Q: What does r²SCAN give for Co₆ZnIn₅ (#65)?
A: The electrons per atom (filled shells, In 5p) is 2.5 and the band centre from the Fermi level (filled shells, In 5p) is -4.06 eV.

Task: estimate the r²SCAN result for TlIn₂GaF₆ (#148).
Answer: electrons per atom (filled shells, F 2p) 5.6 and band centre from the valence band top (filled shells, F 2p) -4.39 eV

Task: estimate the r2SCAN+rVV10 result for NaTlCeCl6 (P-31c).
Answer: electrons per atom (filled shells, Cl 3p) 5.4 and band centre from the valence band top (filled shells, Cl 3p) -1.90 eV

Task: estimate the r²SCAN result for Ca₄Au₂Ge (#166).
Answer: electrons per atom (filled shells, Au 5d) 9.8, band centre from the Fermi level (filled shells, Au 5d) -4.90 eV, electrons per atom (filled shells, Ge 4s) 1.8, band centre from the Fermi level (filled shells, Ge 4s) -8.12 eV, electrons per atom (filled shells, Ge 4p) 4.1 and band centre from the Fermi level (filled shells, Ge 4p) -1.74 eV

Q: What does r²SCAN give for Ag₄Au₂Sn (#12)?
A: The electrons per atom (filled shells, Ag 4d) is 9.9, the band centre from the Fermi level (filled shells, Ag 4d) is -4.86 eV, the electrons per atom (filled shells, Au 5d) is 9.8, the band centre from the Fermi level (filled shells, Au 5d) is -4.51 eV, the electrons per atom (filled shells, Sn 5s) is 1.6 and the band centre from the Fermi level (filled shells, Sn 5s) is -7.85 eV.

Task: estimate the r²SCAN result for TiNbCu2Si4 (P4mm).
Answer: electrons per atom (filled shells, Si 3p) 2.9 and band centre from the Fermi level (filled shells, Si 3p) -3.90 eV

Q: What does r2SCAN+rVV10 give for Hg₂AsF₃ (#2)?
A: The electrons per atom (filled shells, F 2p) is 5.2 and the band centre from the valence band top (filled shells, F 2p) is -6.51 eV.

Task: estimate the r2SCAN+rVV10 result for C24H16CoN10Se2 (P-1).
Answer: electrons per atom (filled shells, Co 3d) 7.2, band centre from the valence band top (filled shells, Co 3d) -2.05 eV, electrons per atom (filled shells, C 2p) 2.6, band centre from the valence band top (filled shells, C 2p) -5.81 eV, electrons per atom (filled shells, N 2p) 3.1 and band centre from the valence band top (filled shells, N 2p) -5.33 eV

Q: What does r2SCAN+rVV10 give for C6H8CuN6O8 (P21/c)?
A: The electrons per atom (filled shells, Cu 3d) is 9.2, the band centre from the valence band top (filled shells, Cu 3d) is -1.90 eV, the electrons per atom (filled shells, C 2p) is 2.1, the band centre from the valence band top (filled shells, C 2p) is -5.91 eV, the electrons per atom (filled shells, O 2p) is 4.6 and the band centre from the valence band top (filled shells, O 2p) is -3.79 eV.

Q: What does r²SCAN give for Gd₃Ru₂Ge₃ (#63)?
A: The electrons per atom (filled shells, Gd 5d) is 2.1, the band centre from the Fermi level (filled shells, Gd 5d) is -2.23 eV, the electrons per atom (filled shells, Gd 4f) is 7.0, the band centre from the Fermi level (filled shells, Gd 4f) is -5.13 eV, the electrons per atom (filled shells, Ru 4d) is 7.4 and the band centre from the Fermi level (filled shells, Ru 4d) is -2.15 eV.

Task: estimate the r²SCAN result for antimony trisulfate (#167).
Answer: electrons per atom (filled shells, O 2p) 4.8 and band centre from the valence band top (filled shells, O 2p) -3.77 eV

Task: estimate the r²SCAN result for TaNb₄Sn (#12).
Answer: electrons per atom (filled shells, Sn 5p) 2.8 and band centre from the Fermi level (filled shells, Sn 5p) -3.31 eV

Task: estimate the r2SCAN+rVV10 result for CsRbHI₃ (#63).
Answer: electrons per atom (filled shells, Cs 5p) 6.0, band centre from the valence band top (filled shells, Cs 5p) -7.32 eV, electrons per atom (filled shells, Rb 4p) 6.0, band centre from the valence band top (filled shells, Rb 4p) -9.79 eV, electrons per atom (filled shells, H 1s) 0.7 and band centre from the valence band top (filled shells, H 1s) -4.71 eV

Q: What does r2SCAN+rVV10 give for CsRbTiTe₃ (#12)?
A: The electrons per atom (filled shells, Te 5s) is 1.8, the band centre from the valence band top (filled shells, Te 5s) is -9.91 eV, the electrons per atom (filled shells, Te 5p) is 4.8 and the band centre from the valence band top (filled shells, Te 5p) is -1.34 eV.

Q: What does r²SCAN give for Ca5CrN5 (C2/m)?
A: The electrons per atom (filled shells, Cr 3d) is 4.2, the band centre from the valence band top (filled shells, Cr 3d) is -4.68 eV, the electrons per atom (filled shells, N 2p) is 4.5 and the band centre from the valence band top (filled shells, N 2p) is -2.96 eV.

Q: What does r²SCAN give for Ca₃Pd₂Zn₃ (#63)?
A: The electrons per atom (filled shells, Pd 4d) is 9.7, the band centre from the Fermi level (filled shells, Pd 4d) is -3.09 eV, the electrons per atom (filled shells, Zn 3d) is 10 and the band centre from the Fermi level (filled shells, Zn 3d) is -7.37 eV.

Q: What does r²SCAN give for LaY₂Cu₃ (#123)?
A: The electrons per atom (filled shells, La 5d) is 2.5, the band centre from the Fermi level (filled shells, La 5d) is -1.83 eV, the electrons per atom (filled shells, La 4f) is 0.2, the band centre from the Fermi level (filled shells, La 4f) is -1.40 eV, the electrons per atom (filled shells, Y 4d) is 2.2 and the band centre from the Fermi level (filled shells, Y 4d) is -1.99 eV.

Task: estimate the r2SCAN+U result for Ba2PuTiO6 (Fm-3m).
Answer: electrons per atom (filled shells, Ti 3d) 1.9, band centre from the valence band top (filled shells, Ti 3d) -3.74 eV, electrons per atom (filled shells, O 2p) 5.0 and band centre from the valence band top (filled shells, O 2p) -2.76 eV

Task: estimate the r²SCAN result for Ni₆ZnGa₅ (#65).
Answer: electrons per atom (filled shells, Ga 4p) 2.5 and band centre from the Fermi level (filled shells, Ga 4p) -4.68 eV

Task: estimate the r²SCAN result for Ti₂MnIr₂CuGa₂ (#115).
Answer: electrons per atom (filled shells, Ti 3d) 2.9, band centre from the Fermi level (filled shells, Ti 3d) -2.45 eV, electrons per atom (filled shells, Mn 3d) 5.6, band centre from the Fermi level (filled shells, Mn 3d) -3.05 eV, electrons per atom (filled shells, Ir 5d) 8.0 and band centre from the Fermi level (filled shells, Ir 5d) -3.40 eV

Q: What does r²SCAN give for NiPd₃Ga₂ (#72)?
A: The electrons per atom (filled shells, Ga 4p) is 2.1 and the band centre from the Fermi level (filled shells, Ga 4p) is -3.52 eV.

Q: What does r²SCAN give for KBaB₅O₉ (#14)?
A: The electrons per atom (filled shells, O 2p) is 5.0 and the band centre from the valence band top (filled shells, O 2p) is -3.00 eV.

Q: What does r²SCAN give for MnRhPtZn (#216)?
A: The electrons per atom (filled shells, Mn 3d) is 5.5, the band centre from the Fermi level (filled shells, Mn 3d) is -2.86 eV, the electrons per atom (filled shells, Rh 4d) is 8.6, the band centre from the Fermi level (filled shells, Rh 4d) is -2.29 eV, the electrons per atom (filled shells, Pt 5d) is 9.2 and the band centre from the Fermi level (filled shells, Pt 5d) is -3.54 eV.

Q: What does r²SCAN give for LiSmSn₂ (#63)?
A: The electrons per atom (filled shells, Sm 5d) is 2.2, the band centre from the Fermi level (filled shells, Sm 5d) is -2.27 eV, the electrons per atom (filled shells, Sn 5s) is 1.4, the band centre from the Fermi level (filled shells, Sn 5s) is -7.93 eV, the electrons per atom (filled shells, Sn 5p) is 3.0 and the band centre from the Fermi level (filled shells, Sn 5p) is -2.92 eV.